First-principles data

KNbSe$_{2}$ (P6$_{3}$/mmc, hexagonal) | G0W0@r2SCAN, with spin-orbit coupling where it matters, at 300 K | density-of-states mass of the electrons by G0W0 3.36 mₑ